Calculated properties

| crystal | space group | case | theory | remark | result |
|---|---|---|---|---|---|
| cubic HfN | Fm3̄m | Mn in an interstitial position (Mnᵢ) | r²SCAN | not checked against measurements | impurity formation energy of Mn with μ_Mn = E_bulk(Mn) 7.84 eV |
| an extra Mo atom in amorphous SiBCN with 8% H | - | charge 0, mean over cells' lowest sites | PBEsol on r²SCAN geometries | not checked against measurements; the glass is a bond-switching model; the guest binds to a flaw of the glass in some cells; the glass settled further in some cells; this method may prefer other sites | E_sol vs. bulk Mo 0.46 eV; solution energy relative to a free Mo atom -6.66 eV |
| cubic TaC | Fm3̄m | B bound to the C vacancy, B coordinated by 6 Ta, vacancy formation energy included, referenced to α-rhombohedral B and elemental C | PBEsol on rescaled r²SCAN geometries | not checked against measurements | E_sol (no ZPE) -0.01 eV |
| Mn atom inserted into amorphous SiO₂ | - | charge state 0, ground-state site in each structural model, averaged over models | DD-PBE0 on r²SCAN geometries | not checked against measurements; a learned potential made the glass | solution energy relative to a free Mn atom -0.19 eV |
| ordinary-density a-SiO₂ constructed with a bond-switching algorithm | - | one NH3 molecule, lowest-energy site in one cell, centered 2.11 Å from the nearest atom of the pristine glass, shortest contact N–Si 1.90 Å | r²SCAN+rVV10 | not checked against measurements; the glass is a bond-switching model | insertion energy (from the gas phase, negative when bound) -0.95 eV; zero-point energy correction to the solution energy 0.18 eV |
| cubic TiC | Fm3̄m | substitutional Zn impurity at the Ti site (Zn_{Ti}), chemical potentials bounded by the elemental phases or spontaneous vacancy formation, competing compounds not considered | r²SCAN | not checked against measurements | heat of solution of bulk zinc at the Ti-rich limit 5.13 eV; heat of solution of bulk zinc at the C-rich limit 4.33 eV |
| added ruthenium atom in borosilicate glass with B:Si = 4:15 | - | q = +2, midgap Fermi level, mean over the most stable site in each supercell | r²SCAN+rVV10 on r²SCAN geometries | not checked against measurements; the glass is a bond-switching model | E_sol vs. bulk Ru 6.81 eV; solution energy relative to a free Ru atom 0.14 eV |
| orthorhombic NiSi | Pnma | Cl in an interstitial position (Clᵢ), most stable site, Cl takes a site of Si and pushes that atom out, Cl next to 6 Ni and 3 Si, one Si atom moved from its own site to a site of Ni, host Ni displaced off the lattice sites, Cl taken from Cl2 gas | RPBE on rescaled r²SCAN geometries | not checked against measurements; the small cell strains the interstitial, raising its energy | E_sol (no ZPE) 4.59 eV; solution energy with zero-point vibrational energy (ZPVE) evaluated at the r2SCAN level 4.60 eV |
| Ta2N | P-31m | Si on N's site, the lowest of the inequivalent sites, rich limits set by the pure elements or spontaneous vacancies, ignoring other compounds | optB86b-vdW on r²SCAN geometries | not checked against measurements | heat of solution of bulk silicon at the Ta-rich limit 2.16 eV; heat of solution of bulk silicon at the N-rich limit 5.25 eV |
| cubic Pd | Fm3̄m | vacancy-trapped hydrogen, H coordinated by 3 Pd, vacancy formation energy included, H referenced to gas-phase H₂ | RPBE on rescaled r²SCAN geometries | not checked against measurements; run without spin, though r2SCAN would give the crystal moments | E_sol (no ZPE) 0.89 eV; solution energy with zero-point vibrational energy (ZPVE) evaluated at the r2SCAN level 0.93 eV |
| W2C | P-31m | Si on W's site | RPBE on r²SCAN geometries | not checked against measurements | heat of solution of silicon (references: bulk Si and bulk W) 1.89 eV |
| an extra B atom in amorphous TaN | - | relaxed from the largest voids, mean over sites | PBEsol on r²SCAN geometries | not checked against measurements; a learned potential made the glass | E_sol vs. bulk B 0.27 eV |
| an extra Mo atom in hydrogenated amorphous silicon carbonitride (SiCN:H) with 39% H | - | charge 0, mean over cells' lowest sites | r²SCAN | not checked against measurements; the glass is a bond-switching model | E_sol vs. bulk Mo 2.85 eV; solution energy relative to a free Mo atom -2.76 eV |
| Ir atom inserted into amorphous Cu₅₀Zr₅₀ | - | largest interstitial voids as initial sites, relaxed, arithmetic mean over sites | RPBE on r²SCAN geometries | not checked against measurements; a learned potential made the glass | E_sol vs. bulk Ir -1.29 eV |
| amorphous Nb₂O₅ network | - | one Ne atom, lowest-energy site in one cell, centered 2.88 Å from the nearest atom of the pristine glass, shortest contact Ne–O 2.89 Å | r²SCAN on r²SCAN+rVV10 geometries | not checked against measurements; a learned potential made the glass | insertion energy (from the gas phase, negative when bound) -0.06 eV |
| interstitial Mo in a-SiN:H with 20 at.% H | - | charge state 0, ground-state site in each structural model, averaged over models | HSE06 on r²SCAN geometries | not checked against measurements; the glass is a bond-switching model; the glass settled further in some cells | solution energy relative to a free Mo atom -2.37 eV |
| interstitial Ga in p-OSG (SiCOH), CH3/Si = 2/3 | - | charge state 0, ground-state site in each structural model, averaged over models | HSE06 on r²SCAN geometries | not checked against measurements; the glass is a bond-switching model | solution energy relative to a free Ga atom -0.23 eV |
| Si₃₂P₄O₇₄ supercell representing PSG with Si/P = 8 | - | one Ar atom, lowest-energy site in one cell, centered 3.02 Å from the nearest atom of the pristine glass, shortest contact Ar–O 3.16 Å | r²SCAN on r²SCAN+rVV10 geometries | not checked against measurements; the glass is a bond-switching model | insertion energy (from the gas phase, negative when bound) -0.03 eV |
| tetragonal MoSi₂ | I4/mmm | substitutional Ag impurity at the Mo site (Ag_{Mo}), chemical potentials bounded by the elemental phases or spontaneous vacancy formation, competing compounds not considered | RPBE on r²SCAN geometries | not checked against measurements; may not be converged with the cell's size | heat of solution of bulk silver at the Mo-rich limit 4.05 eV; heat of solution of bulk silver at the Si-rich limit 2.67 eV |
| cubic WN | Pm3̄m | substitutional Zn impurity at the W site (Zn_{W}) | r²SCAN | not checked against measurements | heat of solution of zinc (references: bulk Zn and bulk W) 2.70 eV |
| interstitial Zn in organosilicate glass (SiCOH) with a CH3/Si ratio of 2/3 | - | charge state 0, ground-state site in each structural model, averaged over models | r²SCAN | not checked against measurements; the glass is a bond-switching model | E_sol vs. bulk Zn 1.42 eV; solution energy relative to a free Zn atom -0.06 eV |
| interstitial Cd in organosilicate glass (SiCOH) with a CH3/Si ratio of 2/3 | - | q = +1, midgap Fermi level, mean over the most stable site in each supercell | HSE06 on r²SCAN geometries | not checked against measurements; the glass is a bond-switching model | solution energy relative to a free Cd atom 1.10 eV |
| cubic Cu | Fm3̄m | vacancy-trapped sulfur, vacancy creation plus S insertion beside 12 Cu, H₂S dissociating to supply S and give off H₂ | r²SCAN+rVV10 on rescaled r²SCAN geometries | not checked against measurements | E_sol (no ZPE) 0.73 eV; solution energy with zero-point vibrational energy (ZPVE) evaluated at the r2SCAN level 0.62 eV |
| cubic RuAl | Pm3̄m | substitutional Ta impurity at the Al site (Ta_{Al}), chemical potentials bounded by the elemental phases or spontaneous vacancy formation, competing compounds not considered | RPBE on r²SCAN geometries | not checked against measurements | heat of solution of bulk tantalum at the Ru-rich limit -1.73 eV; heat of solution of bulk tantalum at the Al-rich limit -0.46 eV |
| FSG (SiOF) with 7 at.% F (modeled as Si₃₆F₈O₆₈) | - | one Ar atom, lowest-energy site in one cell, centered 3.15 Å from the nearest atom of the pristine glass, shortest contact Ar–F 3.17 Å | rev-vdW-DF2 on r²SCAN+rVV10 geometries | not checked against measurements; the glass is a bond-switching model | insertion energy (from the gas phase, negative when bound) -0.25 eV |
| silicon (amorphous, hydrogenated, 10 at.% H, cell formula H₁₂Si₁₀₈) | - | one CO2 molecule, lowest-energy site in one cell, centered 2.11 Å from the nearest atom of the pristine glass, shortest contact O–H 2.26 Å | PBE0-D3(BJ) on r²SCAN+rVV10 geometries | not checked against measurements; a learned potential made the glass; for the intact gas, which may also react with the glass | insertion energy (from the gas phase, negative when bound) 0.06 eV |
| amorphous SiO2 with one OH group to six Si (modelled as Si36O75H6) | - | one HCl molecule, at one cell's lowest site, centred 2.49 Å from the nearest atom of the undisturbed glass, closest contact H to O 1.69 Å | r²SCAN on r²SCAN+rVV10 geometries | not checked against measurements; the glass is a bond-switching model | insertion energy (from the gas phase, negative when bound) -0.25 eV |
| hexagonal Ti | P6₃/mmc | H in an interstitial position (Hᵢ), lowest-energy site, H coordinated by 6 Ti, relative to gas-phase H₂ | r²SCAN | - | E_sol (no ZPE) -0.53 eV; ZPE-corrected solution energy -0.48 eV |
| a-SiCN:H with 21 at.% H (modeled as Si₄₆N₃₂C₂₆H₂₈) | - | one Ar atom, lowest-energy site in one cell, centered 2.52 Å from the nearest atom of the pristine glass, shortest contact Ar–H 2.58 Å | r²SCAN+rVV10 | not checked against measurements; the glass is a bond-switching model | insertion energy (from the gas phase, negative when bound) -0.18 eV; zero-point energy correction to the solution energy 0.01 eV |
| Ta atom inserted into amorphous TaC | - | largest interstitial voids as initial sites, relaxed, arithmetic mean over sites | r²SCAN | not checked against measurements; a learned potential made the glass; the glass settled further at some sites | E_sol vs. bulk Ta -0.83 eV |
| carbon-doped oxide (SiCOH) with one CH3 for every three Si (amorphous Si₃₀C₁₀O₅₅H₃₀ model) | - | one He atom, lowest-energy site in one cell, centered 2.98 Å from the nearest atom of the pristine glass, shortest contact He–O 2.99 Å | rev-vdW-DF2 on r²SCAN+rVV10 geometries | not checked against measurements; the glass is a bond-switching model | insertion energy (from the gas phase, negative when bound) -0.05 eV |
| cubic CoSi₂ | Fm3̄m | substitutional Ag impurity at the Si site (Ag_{Si}) | RPBE on r²SCAN geometries | not checked against measurements | heat of solution of silver (references: bulk Ag and bulk Si) 2.50 eV |